DFT results

According to r2SCAN, a (110) slab of ordered Mg₀.₅Hg₀.₂₅Zn₀.₂₅S in I4̄2m (HgZnS₂ termination above S, from the bulk band edges) has an ionization potential of 6.70 eV.

At the r2SCAN+rVV10 level, a (100) slab of C₂₀H₂₆O₁₆Zn₂ in P1̄ (Zn termination above O) shows a surface energy of 0.35 J/m².

At the r2SCAN level, a (111) slab of PbGe(PO₄)₂ in C2/c (2 O termination above Pb, from the bulk band edges) shows an electron affinity of 3.34 eV.

At the r2SCAN+rVV10 level, a neutral Al vacancy defect (Vac_{Al}) in copper mercury aluminum selenide CuHg₂AlSe₄ in I4̄ (Al-rich limit) shows a unrelaxed formation energy of 4.31 eV.

According to DD-RSH-CAM, a S vacancy defect (Vac_{S}) in 2H-WS₂ has a zero phonon line (hole capture at charge -1) of 1.19 eV, a relaxation energy (hole capture at charge -1) of 0.10 eV, a mean phonon energy (hole capture at charge -1) of 24 meV, a lower bound on the Huang Rhys factor (hole capture at charge -1) of 4.0, a classical barrier to nonradiative capture (hole capture at charge -1) of 3.08 eV and an emission peak if radiative (hole capture at charge -1) of 1.09 eV.

At the HSE06 level, a substitutional F impurity at the O site (F_{O}) in Bi₄Ge₃O₁₂ in I4̄3d (remark: further charges may be stable) shows a transition level above valence band (+1/-1) of 3.22 eV and a transition level below conduction band (+1/-1) of 1.74 eV.

According to r2SCAN with HSE06 band edges, a Mg vacancy defect (Vac_{Mg}) in ordered Mg₀.₅Zn₀.₅Se₀.₅S₀.₅ in P3m1 has a zero phonon line (electron capture at charge -1) of 0.94 eV, a relaxation energy (electron capture at charge -1) of 0.39 eV, a mean phonon energy (electron capture at charge -1) of 29 meV, a lower bound on the Huang Rhys factor (electron capture at charge -1) of 13.4, a classical barrier to nonradiative capture (electron capture at charge -1) of 0.19 eV and an emission peak if radiative (electron capture at charge -1) of 0.55 eV.

At the r2SCAN+rVV10 level, the (001) surface of Ba8PdO2 in C2/m (ending in O over Ba) shows a work function of 2.53 eV.

At the r2SCAN level, the (100) surface of orthorhombic ZnSb in Pbca (ending in Sb over Zn) shows an outer atoms move out from slab middle (Sb) of 0.33 Å.

At the r2SCAN level, a (110) slab of CaMg₃SiN₄ in I4₁/a (Ca termination above Ca and N) shows an outer atoms move out from slab middle (Ca) of 0.07 Å.

According to HSE06, a substitutional N impurity at the O site (N_{O}) in BaSi₄O₉ in P6̄c2 (Wyck. 6k, x/a = 0.4, y/b = 0.26, z/c = 0.25) has an emission width at 300 K (electron capture at charge 0) of 0.87 eV.

At the r2SCAN level, La₅ScZn₄ intermetallic in P4/mmm shows a magnetisation of 0.014 T and a spin polarisation at Fermi level of 12 %.